compound, system, method, remark, result
"a-Si3N4 (NH2 areal density = 4.3 nm⁻², NH areal density = 4.3 nm⁻²)", "etch step (*N)3Si(NH2) + HF(g) → (*N)3SiF + NH3(g) (HF replacing NH2, with a neighbouring group of the surface as the proton's relay), four-coordinate Si site, Si-N = 1.73/1.73/1.79/1.79 Å in the initial state, 1.73 Å bond dissociates, 1.16 nm² periodic cell", transition-state theory on RPBE//r2SCAN+rVV10, "r2SCAN+rVV10 missed its lab check on barriers; a higher saddle may lie on the way; its edge-sharing tetrahedra may be unusually reactive; one patch of a glass that a learned potential made; one site of one small amorphous model; the surface is metastable, as it has a lower form", "log10 of the rate of crossing the barrier in s⁻¹ (from the gas at 1 Torr, per free site, 250 °C) -6.0; log10 of the rate of crossing the barrier in s⁻¹ (from the gas at 1 Torr, per free site, 600 °C) -3.0; log10 of the rate constant of crossing the barrier in s⁻¹ (from the adsorbed state, 25 °C) -11.9; log10 of the rate constant of crossing the barrier in s⁻¹ (from the adsorbed state, 250 °C) -1.8; log10 of the rate constant of crossing the barrier in s⁻¹ (from the adsorbed state, 600 °C) 3.5"
"Si0.5Ge0.5(100)-(2×1), with one H on each dimer atom", "etch step H2O2(g) → H2O (near the surface, with no covalent bond to it) + O (on the site's neighbour Ge and a further Ge), with the surface's Ge-Ge parted (the first reaction of H2O2 near the Si-Ge back bond of (*Ge)(*GeH)(*Si)SiH), near the site: one Ge that starts bonded to Si at 2.40, Ge at 2.43, Ge at 2.45 and Ge at 2.45 Å, 1.22 nm² cell", transition-state theory on r2SCAN+rVV10, this method missed its lab check on barriers; another bond may react more easily; one random arrangement of the alloy, "log10 of the rate of crossing the barrier in s⁻¹ (from the gas at 1 Torr, per free site, 25 °C) -4.4; log10 of the rate of crossing the barrier in s⁻¹ (from the gas at 1 Torr, per free site, 250 °C) -1.2; log10 of the rate of crossing the barrier in s⁻¹ (from the gas at 1 Torr, per free site, 600 °C) 0.8; log10 of the rate constant of crossing the barrier in s⁻¹ (from the adsorbed state, 25 °C) 0.6; log10 of the rate constant of crossing the barrier in s⁻¹ (from the adsorbed state, 250 °C) 5.7; log10 of the rate constant of crossing the barrier in s⁻¹ (from the adsorbed state, 600 °C) 8.5"
"SiO2(101) (α-cristobalite, 4.9 single silanols/nm²)", "reaction O-GaEt2* + NH2 → O-GaEt(CH2CH2)* + NH3 (hydrogen abstraction by a radical; following O-H* + GaEt3 → O-GaEt2* + C2H6; the grafted Ga is bonded to one O and one OH of the surface), 1.63 nm² supercell", transition-state theory on RPBE//r2SCAN+rVV10, not checked against measurements; depends by tenths of an eV on whether the radical is hydrogen-bonded; depends on whether the radical takes a hydrogen bond, "log10 of the rate of crossing the barrier in s⁻¹ (from the gas at 1 Torr, per free site, 200 °C) 3.9; log10 of the rate of crossing the barrier in s⁻¹ (from the gas at 1 Torr, per free site, 300 °C) 3.5; log10 of the rate of crossing the barrier in s⁻¹ (from the gas at 1 Torr, per free site, 400 °C) 3.3"
(111) surface of germanium with one F atop every top-layer Ge atom, "etch step Cl2(g) → Cl (on its neighbour Ge) + Cl (on the site's own Ge), with the surface's Ge-Ge (the named bond) parted (the first reaction of Cl2 near the Ge-Ge back bond of (*Ge)2GeF2; once the site has reacted with 1 F2), 1.25 nm² surface cell", transition-state theory on HSE06-D3(BJ)//r2SCAN+rVV10 with a ωB97M-V cluster correction, r2SCAN+rVV10 missed its lab check on barriers; an adsorbed atom starts beneath the surface; another bond may react more easily, "log10 of the rate of crossing the barrier in s⁻¹ (from the gas at 1 Torr, per free site, 25 °C) -20.4; log10 of the rate of crossing the barrier in s⁻¹ (from the gas at 1 Torr, per free site, 250 °C) -10.6; log10 of the rate of crossing the barrier in s⁻¹ (from the gas at 1 Torr, per free site, 600 °C) -5.2; log10 of the rate constant of crossing the barrier in s⁻¹ (from the adsorbed state, 25 °C) -13.5; log10 of the rate constant of crossing the barrier in s⁻¹ (from the adsorbed state, 250 °C) -2.5"
fluorinated α-Al2O3(0001) with 10.2×10¹⁴ F/cm², "ligand transfer F* + CCl4 → Cl* + CFCl3, which hands Cl to a top Al atom (originally bonded to 2 O and 2 F), 1.37 nm² surface cell", transition-state theory on rev-vdW-DF2//r2SCAN+rVV10, r2SCAN+rVV10 missed its lab check on barriers; the starting site has a lower form, "log10 of the rate of crossing the barrier in s⁻¹ (from the gas at 1 Torr, per free site, 150 °C) -0.9; log10 of the rate of crossing the barrier in s⁻¹ (from the gas at 1 Torr, per free site, 250 °C) -0.4; log10 of the rate of crossing the barrier in s⁻¹ (from the gas at 1 Torr, per free site, 350 °C) -0.1; log10 of the rate constant of crossing the barrier in s⁻¹ (from the adsorbed state, 150 °C) 7.3; log10 of the rate constant of crossing the barrier in s⁻¹ (from the adsorbed state, 250 °C) 8.2; log10 of the rate constant of crossing the barrier in s⁻¹ (from the adsorbed state, 350 °C) 8.8"
"Ag(111) surface, no adsorbates or surface termination groups", "reaction N2H4 → NHNH2* + H* (dissociative adsorption), 1.15 nm² surface cell", transition-state theory on r2SCAN+rVV10, this method missed its lab check on barriers, "log10 of the rate of crossing the barrier in s⁻¹ (from the gas at 1 Torr, per free site, 100 °C) -9.0; log10 of the rate of crossing the barrier in s⁻¹ (from the gas at 1 Torr, per free site, 200 °C) -6.5; log10 of the rate of crossing the barrier in s⁻¹ (from the gas at 1 Torr, per free site, 300 °C) -4.7; log10 of the rate of crossing the barrier in s⁻¹ (from the gas at 1 Torr, per free site, 400 °C) -3.5; log10 of the rate constant of crossing the barrier in s⁻¹ (from the adsorbed state, 100 °C) -7.5; log10 of the rate constant of crossing the barrier in s⁻¹ (from the adsorbed state, 200 °C) -3.1"
hydroxylated bixbyite In2O3(111) with 3.4 bridging OH/nm², "reaction O-GaCl2* + H2O → O-GaCl(OH)* + HCl (co-reactant's ligand exchange; following O-H* + GaCl3 → O-GaCl2* + HCl; the grafted Ga is bonded to one O and one OH of the surface), 1.78 nm² surface cell", transition-state theory on rev-vdW-DF2//r2SCAN+rVV10, r2SCAN+rVV10 missed its lab check on barriers; a lower path may exist; the barrier may be largely the molecule's release from another site; the products lie above the transition state, "log10 of the rate of crossing the barrier in s⁻¹ (from the gas at 1 Torr, per free site, 200 °C) 0.2; log10 of the rate of crossing the barrier in s⁻¹ (from the gas at 1 Torr, per free site, 300 °C) 0.7; log10 of the rate of crossing the barrier in s⁻¹ (from the gas at 1 Torr, per free site, 400 °C) 1.2; log10 of the rate constant of crossing the barrier in s⁻¹ (from the adsorbed state, 100 °C) -1.4; log10 of the rate constant of crossing the barrier in s⁻¹ (from the adsorbed state, 200 °C) 1.9; log10 of the rate constant of crossing the barrier in s⁻¹ (from the adsorbed state, 300 °C) 4.0"
fluorinated monoclinic ZrO2(-111) surface at a F coverage of 18.0 nm⁻², "ligand transfer F* + B(CH3)3 → CH3* + BF(CH3)2, which hands CH3 to a top Zr atom (originally bonded to 5 F and 3 O), 1.33 nm² surface cell", transition-state theory on RPBE//r2SCAN+rVV10, "r2SCAN+rVV10 missed its lab check on barriers; the starting site has a lower form; the surface is metastable, as it has a lower form", "log10 of the rate of crossing the barrier in s⁻¹ (from the gas at 1 Torr, per free site, 150 °C) -25.3; log10 of the rate of crossing the barrier in s⁻¹ (from the gas at 1 Torr, per free site, 250 °C) -20.6; log10 of the rate of crossing the barrier in s⁻¹ (from the gas at 1 Torr, per free site, 350 °C) -17.4"
"chlorinated monoclinic HfO2(-111), with 9.2 Cl per nm²", "ligand transfer Cl* + Ga(CH3)3 → CH3* + GaCl(CH3)2, which hands CH3 to a top Hf atom (originally bonded to 4 O and 3 Cl), 1.31 nm² cell", transition-state theory on RPBE//r2SCAN+rVV10, r2SCAN+rVV10 missed its lab check on barriers; a lower path may exist; includes the strain of a crowded layer; the saddle may be that of another motion, "log10 of the rate of crossing the barrier in s⁻¹ (from the gas at 1 Torr, per free site, 150 °C) -28.6; log10 of the rate of crossing the barrier in s⁻¹ (from the gas at 1 Torr, per free site, 250 °C) -23.4; log10 of the rate of crossing the barrier in s⁻¹ (from the gas at 1 Torr, per free site, 350 °C) -19.9"
InN (0001) face covered with adsorbed hydrogen, "reaction Al(CH3)3(g) + H* → Al(CH3)2* + CH4(g) (exchange with a surface group; the molecule's C atom bonds to the surface group's H atom, and the rest of the molecule stays on the surface) at a surface In atom, fractional H surface coverage 0.75, slab supercell with 1.30 nm² surface area per side", transition-state theory on rev-vdW-DF2//r2SCAN+rVV10, not checked against measurements; a carrier lies partly on the slab's underside; the barrier may be largely the molecule's release from another site, "log10 of the rate of crossing the barrier in s⁻¹ (from the gas at 1 Torr, per free site, 400 °C) -1.0; log10 of the rate of crossing the barrier in s⁻¹ (from the gas at 1 Torr, per free site, 550 °C) -0.9; log10 of the rate of crossing the barrier in s⁻¹ (from the gas at 1 Torr, per free site, 700 °C) -0.7; log10 of the rate constant of crossing the barrier in s⁻¹ (from the adsorbed state, 400 °C) 5.1; log10 of the rate constant of crossing the barrier in s⁻¹ (from the adsorbed state, 550 °C) 6.4; log10 of the rate constant of crossing the barrier in s⁻¹ (from the adsorbed state, 700 °C) 7.3"
(111) surface of silicon with one H atop every top-layer Si atom, "etch step Br2(g) → Br (on a further H) + Br (on a further Si), with the surface's Si-Si and Si-H parted, which frees HBr, with the surface's Si-H formed (the first reaction of Br2 near the Si-Si back bond of (*Si)2SiBr2; once the site has reacted with 1 HBr), 1.15 nm² surface cell", transition-state theory on rev-vdW-DF2//r2SCAN+rVV10, r2SCAN+rVV10 missed its lab check on barriers; another bond may react more easily, "log10 of the rate of crossing the barrier in s⁻¹ (from the gas at 1 Torr, per free site, 25 °C) -4.1; log10 of the rate of crossing the barrier in s⁻¹ (from the gas at 1 Torr, per free site, 250 °C) -1.6; log10 of the rate of crossing the barrier in s⁻¹ (from the gas at 1 Torr, per free site, 600 °C) -0.1; log10 of the rate constant of crossing the barrier in s⁻¹ (from the adsorbed state, 25 °C) -0.1; log10 of the rate constant of crossing the barrier in s⁻¹ (from the adsorbed state, 250 °C) 5.1; log10 of the rate constant of crossing the barrier in s⁻¹ (from the adsorbed state, 600 °C) 7.9"
rutile TiO2(110) after surface fluorination to a terminal F coverage of 5.2/nm² and a bridging F coverage of 5.2/nm², "etch step *TiF + HCl(g) → *TiF-Cl + H (on 1 O) (HCl splitting its H-Cl bond), 1.15 nm² surface cell", transition-state theory on RPBE//r2SCAN+rVV10, "not checked against measurements; sensitive to the slab's thickness; the surface is metastable, as it has a lower form", "log10 of the rate of crossing the barrier in s⁻¹ (from the gas at 1 Torr, per free site, 25 °C) -26.6; log10 of the rate of crossing the barrier in s⁻¹ (from the gas at 1 Torr, per free site, 250 °C) -14.2; log10 of the rate of crossing the barrier in s⁻¹ (from the gas at 1 Torr, per free site, 600 °C) -7.5"
"hydroxylated rutile SnO2(110) (4.7 terminal OH nm⁻², 4.7 bridging OH nm⁻²)", "reaction OH* + HCOOH → O2CH* + H2O (surface group's replacement), 1.29 nm² surface cell", transition-state theory on ωB97M-V//r2SCAN+rVV10, not checked against measurements; sensitive to the slab's thickness, "log10 of the rate of crossing the barrier in s⁻¹ (from the gas at 1 Torr, per free site, 100 °C) -5.3; log10 of the rate of crossing the barrier in s⁻¹ (from the gas at 1 Torr, per free site, 200 °C) -4.1; log10 of the rate of crossing the barrier in s⁻¹ (from the gas at 1 Torr, per free site, 300 °C) -3.3; log10 of the rate of crossing the barrier in s⁻¹ (from the gas at 1 Torr, per free site, 400 °C) -2.7; log10 of the rate constant of crossing the barrier in s⁻¹ (from the adsorbed state, 100 °C) -2.8; log10 of the rate constant of crossing the barrier in s⁻¹ (from the adsorbed state, 200 °C) 0.4"
monolayer h-BN, "reaction NH3 → NH2* + H* (dissociative adsorption), 1.35 nm² cell", transition-state theory on r2SCAN+rVV10, this method missed its lab check on barriers, "log10 of the rate of crossing the barrier in s⁻¹ (from the gas at 1 Torr, per free site, 100 °C) -20.2; log10 of the rate of crossing the barrier in s⁻¹ (from the gas at 1 Torr, per free site, 200 °C) -15.5; log10 of the rate of crossing the barrier in s⁻¹ (from the gas at 1 Torr, per free site, 300 °C) -12.5; log10 of the rate of crossing the barrier in s⁻¹ (from the gas at 1 Torr, per free site, 400 °C) -10.3; log10 of the rate constant of crossing the barrier in s⁻¹ (from the adsorbed state, 100 °C) -14.4; log10 of the rate constant of crossing the barrier in s⁻¹ (from the adsorbed state, 200 °C) -9.6"
"InP(110) surface, no adsorbates or surface termination groups", "reaction H2S → SH* + H* (dissociative adsorption), 1.47 nm² surface cell", transition-state theory on RPBE//r2SCAN+rVV10, r2SCAN+rVV10 missed its lab check on barriers, "log10 of the rate of crossing the barrier in s⁻¹ (from the gas at 1 Torr, per free site, 100 °C) -3.7; log10 of the rate of crossing the barrier in s⁻¹ (from the gas at 1 Torr, per free site, 200 °C) -2.4; log10 of the rate of crossing the barrier in s⁻¹ (from the gas at 1 Torr, per free site, 300 °C) -1.6; log10 of the rate of crossing the barrier in s⁻¹ (from the gas at 1 Torr, per free site, 400 °C) -1.0; log10 of the rate constant of crossing the barrier in s⁻¹ (from the adsorbed state, 100 °C) 3.3; log10 of the rate constant of crossing the barrier in s⁻¹ (from the adsorbed state, 200 °C) 5.3"
H-terminated Ge(001)-(2×1) except at the reaction site, "reaction Ge2H6(g) → GeH3* + GeH3* (dissociative adsorption; GeH3 goes to the Ge atom and GeH3 to the Sn atom) at neighbouring atoms of two dimers in one row (bare Ge and bare Sn), 2.56 nm² surface cell", transition-state theory on HSE06-D3(BJ)//r2SCAN+rVV10 with a ωB97M-V cluster correction, r2SCAN+rVV10 missed its lab check on barriers; a lower path may exist, "log10 of the rate of crossing the barrier in s⁻¹ (from the gas at 1 Torr, per free site, 300 °C) -4.1; log10 of the rate of crossing the barrier in s⁻¹ (from the gas at 1 Torr, per free site, 400 °C) -3.3; log10 of the rate of crossing the barrier in s⁻¹ (from the gas at 1 Torr, per free site, 500 °C) -2.7; log10 of the rate constant of crossing the barrier in s⁻¹ (from the adsorbed state, 300 °C) 1.8; log10 of the rate constant of crossing the barrier in s⁻¹ (from the adsorbed state, 400 °C) 3.3; log10 of the rate constant of crossing the barrier in s⁻¹ (from the adsorbed state, 500 °C) 4.4"